First-principles data

Ba1 Fe4 O8 Sr1 (P-31m) by r2SCAN+U -> net magnetization 0.0 μB per atom
Ga1 Pt1 Se3 (P3m1) by HSE06 hybrid DFT -> computed lowest direct bandgap 1.45 eV